Computed values

compound; case; method; remark; barrier height measured from the adsorbed state [eV]; ETS relative to the separated reactants [eV]; reverse barrier from the adsorbed products [eV]; maximum energy climb along the path through desorption, from any state to a later one [eV]
a-SiO2 surface, F surface density 4.1 nm⁻²; ligand transfer F* + CCl4 → Cl* + CFCl3, which hands Cl to a top Si atom (originally bonded to 3 O and 1 F), 1.45 nm² slab cell; HSE06-D3(BJ)//r2SCAN+rVV10 with a CCSD(T) cluster correction; "r2SCAN+rVV10 missed its lab check on barriers; a higher saddle may lie on the way; one patch of a glass that a learned potential made; the saddle covers only part of the step; the saddle may be that of another motion; the surface is metastable, as it has a lower form"; 2.66; 2.12; 1.84; 2.66